r²SCAN predicts that NiSn (P6_3/mmc) has a density of 8.67 g/cm³, an energy above competing phases of -3 meV/atom, a cohesive energy of 4.17 eV/atom and a states at Fermi level of 0.48 per eV per atom. derived from HSE06, and from the study of self-trapping (r²SCAN, with the carrier's self-interaction removed), with any spin-orbit correction predicts that α-Ga2O3 (R-3c) has a calculated band gap, with any spin-orbit shift, less the depth of the self-trapped hole's level of 2.84 eV. r²SCAN gives Y6Hf12Ga4N9 (C2/m) a volume of 16 Å³ per atom. r²SCAN+rVV10 gives Cu3PSe4 (P-43m) a bulk modulus of 75 GPa. r²SCAN predicts that LaNiO3 (R-3c) has a density of 7.24 g/cm³, an energy above competing phases of -65 meV/atom, a cohesive energy of 5.91 eV/atom and a states at Fermi level of 0.12 per eV per atom. As measured, it has a density of 7.219 g/cm³ (rhombohedral). r²SCAN gives Y3Sc7O14(502) (Amm2) a surface energy of 1.4 J/m². r²SCAN gives Mn4NiSb4 (I4/m) a shear modulus of 20 GPa and a Young's modulus of 52 GPa. r²SCAN+U predicts that Nb7Cu3Pb4 (Immm) has a density of 9.64 g/cm³ and a states at Fermi level of 0.73 per eV per atom.